Calculated properties

Formula & Symmetry & Method & Correction by diffusion Monte Carlo to the cohesive energy [eV per atom] \\
\hline
Ba$_{2}$Sc$_{2}$O$_{5}$ & No. 46 & diffusion Monte Carlo on cohesion (with LDA's fixed nodes, against r²SCAN+rVV10) & -0.21 \\
Al(SeH)Se & No. 29 & diffusion Monte Carlo on cohesion (with LDA's fixed nodes, against r²SCAN) & 0.04 \\
CsAsCl$_{4}$ & No. 4 & diffusion Monte Carlo on cohesion (with LDA's fixed nodes, against r²SCAN) & 0.01 \\
caesium perbromate (CsBrO$_{4}$) & No. 141 & diffusion Monte Carlo on cohesion (with LDA's fixed nodes, against r²SCAN+rVV10) & -0.16 \\
AlSiTe & No. 166 & diffusion Monte Carlo on cohesion (with LDA's fixed nodes, against r²SCAN) & 0.08 \\
Ba2MgSeO6 & Fm-3m & diffusion Monte Carlo on cohesion (with LDA's fixed nodes, against r²SCAN) & -0.11 \\
K$_{2}$ZrSi$_{3}$O$_{9}$ & No. 176 & diffusion Monte Carlo on cohesion (with LDA's fixed nodes, against r²SCAN+rVV10) & -0.05 \\
Rb$_{3}$BS$_{3}$ & No. 14 & diffusion Monte Carlo on cohesion (with LDA's fixed nodes, against r²SCAN+rVV10) & -0.08 \\
AsTeBr & No. 12 & diffusion Monte Carlo on cohesion (with LDA's fixed nodes, against r²SCAN+rVV10) & -0.16 \\
BeAl2SiN4 & I-4 & diffusion Monte Carlo on cohesion (with LDA's fixed nodes, against r²SCAN) & -0.01 \\
SrCa$_{2}$O$_{3}$ & No. 164 & diffusion Monte Carlo on cohesion (with LDA's fixed nodes, against r²SCAN) & -0.15 \\
double perovskite Sr$_{2}$CaTeO$_{6}$ & - & diffusion Monte Carlo on cohesion (with LDA's fixed nodes, against r²SCAN) & -0.20 \\
Rb$_{2}$Ba$_{6}$Sb$_{5}$HO & No. 140 & diffusion Monte Carlo on cohesion (with LDA's fixed nodes, against r²SCAN) & -0.13 \\
Sr3(BO3)2 & R-3c & diffusion Monte Carlo on cohesion (with LDA's fixed nodes, against r²SCAN) & -0.05 \\
Ca$_{3}$MgTe$_{4}$ & No. 65 & diffusion Monte Carlo on cohesion (with LDA's fixed nodes, against r²SCAN) & -0.01 \\
Ca$_{3}$Zr$_{2}$O$_{7}$ & No. 63 & diffusion Monte Carlo on cohesion (with LDA's fixed nodes, against r²SCAN) & 0.00 \\
Ba$_{4}$AlSbO$_{8}$ & No. 65 & diffusion Monte Carlo on cohesion (with LDA's fixed nodes, against r²SCAN) & -0.06 \\
Ba(BF$_{4}$)F & No. 31 & diffusion Monte Carlo on cohesion (with LDA's fixed nodes, against r²SCAN) & -0.06 \\
magnesium telluride (MgTe) & No. 216 & diffusion Monte Carlo on cohesion (with LDA's fixed nodes, against r²SCAN) & 0.04 \\
SiAs4Te8 & F-43m & diffusion Monte Carlo on cohesion (with LDA's fixed nodes, against r²SCAN+rVV10) & -0.18 \\
Al2TeSe2 & Cc & diffusion Monte Carlo on cohesion (with LDA's fixed nodes, against r²SCAN) & 0.06 \\
SiC$_{4}$H$_{8}$Br$_{4}$ & No. 11 & diffusion Monte Carlo on cohesion (with LDA's fixed nodes, against r²SCAN) & 0.02 \\
CsCl-type strontium monoxide & - & diffusion Monte Carlo on cohesion (with LDA's fixed nodes, against r²SCAN) & -0.12 \\
ordered K$_{0.25}$Na$_{0.75}$MgF$_{3}$ & No. 6 & diffusion Monte Carlo on cohesion (with LDA's fixed nodes, against r²SCAN) & 0.00 \\